Simulation summary

La3PdSi2 [Pnma]
functional: DFT-r2SCAN
principal EFG component Vzz at the Pd site: 21.4 ×10²¹ V/m²
electric field gradient asymmetry η at the palladium nucleus: 0.24
magnitude of CQ(Pd): 341 MHz
frequency of the uppermost Pd NQR line: 101 MHz

LiAs [#14]
functional: DFT-r2SCAN
me*[010]: 0.41 m0
electron m* at 15° relative to the a–b plane normal: 0.49 m0
conduction-band effective mass at 15° from the a axis: 1.4 m0

Ca5La [P-62m]
functional: DFT-r2SCAN
maximum ρλ over the transport axes: 76.8 ×10⁻¹⁶ Ω m²

La3Ni2 [#167]
functional: DFT-r2SCAN
energy width ΔE of the hyperbolic window: 0.00 eV
interband ε2 averaged over 800–2500 nm: 44

Ca2Co6P5 [#139]
functional: DFT-r2SCAN
maximum ρλ over the transport axes: 43.4 ×10⁻¹⁶ Ω m²

SrLaPd4Ge4 [#123]
functional: DFT-r2SCAN
B0: 98 GPa

ordered Ba0.5Sr0.5Sn [#38]
functional: DFT-r2SCAN
mean atoms-in-molecules (AIM) charge on Ba: 1.16 e
mean atoms-in-molecules (AIM) charge on Sr: 1.35 e
mean atoms-in-molecules (AIM) charge on Sn: -1.26 e

LaAcSn6 [P4/mmm]
functional: DFT-r2SCAN
Drude plasma frequency: 6.64 eV
square root of the mean-square Fermi velocity: 8.92 ×10⁵ m/s
ρ0λ product: 11.0 ×10⁻¹⁶ Ω m²
lowest plasma frequency ωp: 6.53 eV
largest principal plasma frequency: 6.86 eV
ρ0λ along the best axis: 10.5 ×10⁻¹⁶ Ω m²